fcc Al(100) with one adsorbed N atom per cell, 128 Å² surface cell
functional: LAK + Boltzmann transport
remark: the same calculation in r2SCAN missed its lab check
complement of the specularity parameter, 1 - p (0 for specular scattering): 0.508
(ρ$_{film}$ − ρ$_0$)·t/2 for a thick film with two identical surfaces: 5.88 μΩ cm nm
diffuse-scattering cross-section of a single defect: 56.2 Å²
Δ(ρt) relative to the clean surface, per defect per nm²: 6.51 μΩ cm nm

Al-terminated θ-CuAl2(001) under a thin melt-quenched Al2O3 layer, film areal density 49×10¹⁴ cm⁻², averaged over 2 structural models, A = 144 Å²
functional: PBEsol + Boltzmann transport
remark: the same calculation in r2SCAN missed its lab check on pure metals; a learned potential made the layer
complement of the specularity parameter, 1 - p (0 for specular scattering): 0.728
(ρ$_{film}$ − ρ$_0$)·t/2 for a thick film with two identical surfaces: 13.83 μΩ cm nm